Task: estimate the DFT-r2SCAN result for HfTiSn (space group P-62m).
Answer: Ti NQCC (absolute value) 8.83 MHz and highest Ti NQR frequency 1.83 MHz

Task: estimate the DFT-r2SCAN result for La2Ir4GaP3 (space group P-4m2).
Answer: Ga NQCC (absolute value) 25.8 MHz and highest Ga NQR frequency 12.9 MHz

Q: What does DFT-r2SCAN give for Eu₂VSbO₇ (space group Ima2, no. 46)?
A: The Sb NQCC (absolute value) is 123 MHz and the highest Sb NQR frequency is 36.5 MHz.

Q: What does DFT-r2SCAN give for the Au-Zn-Ga compound Au₅Zn₂Ga₂ (space group C2/m, no. 12)?
A: The Ga NQCC (absolute value) is 18.0 MHz and the highest Ga NQR frequency is 9.07 MHz.

Task: estimate the DFT-r2SCAN result for Ca2CoIr3Ge4 (space group P-4m2).
Answer: Co NQCC (absolute value) 41.9 MHz and highest Co NQR frequency 8.98 MHz

Q: What does DFT-r2SCAN give for sodium lithium ruthenium fluoride (NaLiRuF₆) (space group C2/c, no. 15)?
A: The Li NQCC (absolute value) is 0.051 MHz, the highest Li NQR frequency is 0.026 MHz, the Vzz at the Ru nucleus is 22.8 ×10²¹ V/m², the asymmetry parameter η of the Ru EFG tensor is 0.36, the Ru NQCC (absolute value) is 253 MHz and the highest Ru NQR frequency is 74.1 MHz.

Q: What does r2SCAN+U give for BiCoO3 (space group Pnma)?
A: The Co NQCC (absolute value) is 131 MHz and the highest Co NQR frequency is 28.0 MHz.

Q: What does DFT-r2SCAN give for SrZn2WN4 (space group I-42m)?
A: The Zn NQCC (absolute value) is 25.3 MHz, the highest Zn NQR frequency is 7.59 MHz, the Vzz at the W nucleus is -19.0 ×10²¹ V/m², the asymmetry parameter η of the W EFG tensor is 0.00, the Vzz at the N nucleus is 3.41 ×10²¹ V/m² and the asymmetry parameter η of the N EFG tensor is 0.72.

Q: What does r2SCAN+rVV10 give for ZrTe₂I₂ (space group C2/m, no. 12)?
A: The I NQCC (absolute value) is 421 MHz and the highest I NQR frequency is 112 MHz.

Task: estimate the DFT-r2SCAN result for BaCaGaGeN (space group P2₁/m, no. 11).
Answer: N NQCC (absolute value) 1.08 MHz and highest N NQR frequency 1.01 MHz

Task: estimate the r2SCAN+U result for aluminum chromium uranium oxide (AlCrUO₆) (space group P-31c, no. 163).
Answer: Cr NQCC (absolute value) 2.44 MHz, highest Cr NQR frequency 1.22 MHz, Vzz at the O nucleus -4.65 ×10²¹ V/m², asymmetry parameter η of the O EFG tensor 0.71, O NQCC (absolute value) 2.88 MHz and highest O NQR frequency 0.798 MHz

Q: What does r2SCAN+U give for K2MnV2O7 (space group P-421m)?
A: The Mn NQCC (absolute value) is 38.1 MHz, the highest Mn NQR frequency is 11.4 MHz, the Vzz at the V nucleus is 3.55 ×10²¹ V/m², the asymmetry parameter η of the V EFG tensor is 0.73, the V NQCC (absolute value) is 4.46 MHz and the highest V NQR frequency is 0.903 MHz.

Q: What does DFT-r2SCAN give for tin tantalum niobium oxide (SnTaNbO₆) (space group P-31c, no. 163)?
A: The O NQCC (absolute value) is 1.44 MHz and the highest O NQR frequency is 0.429 MHz.

Q: What does r2SCAN+rVV10 give for zirconium(IV) molybdate (ZrMo₂O₈) (space group C2/m, no. 12)?
A: The Mo NQCC (absolute value) is 4.70 MHz and the highest Mo NQR frequency is 1.27 MHz.

Task: estimate the DFT-r2SCAN result for the Mg-Ir-Al compound MgIr₂Al (space group P4/mmm, no. 123).
Answer: Al NQCC (absolute value) 2.25 MHz and highest Al NQR frequency 0.676 MHz

Q: What does r2SCAN+rVV10 give for Ba₂La₂Sb₂O (space group I4/mmm, no. 139)?
A: The La NQCC (absolute value) is 82.8 MHz, the highest La NQR frequency is 17.7 MHz, the Vzz at the Sb nucleus is -0.06 ×10²¹ V/m², the asymmetry parameter η of the Sb EFG tensor is 0.00, the Sb NQCC (absolute value) is 0.726 MHz and the highest Sb NQR frequency is 0.218 MHz.

Task: estimate the r2SCAN+rVV10 result for CsRbZn2As2 (space group P-3m1).
Answer: Rb NQCC (absolute value) 17.3 MHz, highest Rb NQR frequency 8.65 MHz, Vzz at the Zn nucleus 12.7 ×10²¹ V/m², asymmetry parameter η of the Zn EFG tensor 0.00, Zn NQCC (absolute value) 37.6 MHz and highest Zn NQR frequency 11.3 MHz

Task: estimate the r2SCAN+rVV10 result for strontium zirconium antimonide (SrZrSb₂) (space group R3m, no. 160).
Answer: Zr NQCC (absolute value) 15.1 MHz and highest Zr NQR frequency 4.54 MHz

Q: What does r2SCAN+rVV10 give for rubidium niobium bromide (Rb₂NbBr₆) (space group I4/mmm, no. 139)?
A: The Nb NQCC (absolute value) is 86.0 MHz and the highest Nb NQR frequency is 14.3 MHz.

Task: estimate the r2SCAN+U+rVV10 result for V2O3(OH)2 (space group C2/m).
Answer: H NQCC (absolute value) 0.189 MHz and highest H NQR frequency 0.145 MHz

Q: What does r2SCAN+rVV10 give for barium calcium cadmium chloride (BaCaCdCl₆) (space group P-31c, no. 163)?
A: The Cl NQCC (absolute value) is 11.1 MHz and the highest Cl NQR frequency is 6.19 MHz.

Q: What does r2SCAN+rVV10 give for Ba4BiAsBr2 (space group P2/m)?
A: The As NQCC (absolute value) is 25.8 MHz and the highest As NQR frequency is 13.1 MHz.

Task: estimate the DFT-r2SCAN result for scandium zinc antimonide (Sc₂ZnSb) (space group Amm2, no. 38).
Answer: Sb NQCC (absolute value) 100 MHz and highest Sb NQR frequency 27.8 MHz

Q: What does r2SCAN+rVV10 give for C₇H₇Cl₂NO₂S (space group P-1, no. 2)?
A: The S NQCC (absolute value) is 8.66 MHz and the highest S NQR frequency is 4.43 MHz.